DFT results

Within rev-vdW-DF2, Pb3TeO6 (space group No. 11) is found to have a mean bond length between the Te site and its 4 nearest neighbours of 1.858 Å.